Calculated properties

Calculations on H2 adsorbed on Mo(110) precovered with 2.9 (CH3)3CN per nm² (1.75 nm² cell) with r²SCAN+rVV10//rev-vdW-DF2 (remark: the same calculation in rev-vdW-DF2 missed its lab check on clean surfaces; an adsorbed state may be short-lived; it may split as it lands) yield an adsorption energy (negative if bound) of -0.48 eV.
Calculations on H2S on α-quartz SiO2(0001) with 9.7 geminal silanols per nm² (coverage 0.70 per nm², intact) with ωB97M-V//r²SCAN+rVV10 (remark: the same calculation in r2SCAN+rVV10 missed its lab check) yield an adsorption energy (negative if bound) of -0.26 eV.